Calculations on a film, in (100) orientation, of NiCoFe (t_film ≈ 12 Å, surface ∥ parent {0001}_hex, Rh replacing the outermost Co) with DFT-LDA yield a net magnetic moment of 0.96 μB per atom.
Calculations on NiPtFe(11-20) surface in #156 (6.6-Å-thick slab) with DFT (PBEsol) yield a net magnetic moment of 1.32 μB per atom.